[HSE06+D3(BJ)] In4Se3S (R3m), at 0.5 GPa: computed electronic band gap = 1.26 eV
[PET-OMat-S (machine-learned potential)] Hf2Sn (Cmmm), +2% biaxial strain in the (100) plane: strain energy per atom = 5.032 meV per atom, direction-averaged in-plane stress σip (positive for tension) = 1.996 GPa